Task: estimate the HSE06 on r2SCAN geometries result for an In atom (bonded to 5 O; to 4 O without the defect; 2.50 Å from the defect) at an O vacancy holding two H (charge +2; as one H on metal and a hydroxyl; the missing O was bonded to 2 In and 2 Ga; nearest metals Ga at 1.8 Å, In at 2.0 Å, Ga at 2.4 Å, In at 2.6 Å and In at 3.7 Å) in non-crystalline InGaZnO4 formed by cooling at 270 kelvin per picosecond (remark: such values missed their lab check, which had only other elements; a learned potential made the glass).
Answer: indium-115 quadrupolar coupling C_Q -310 MHz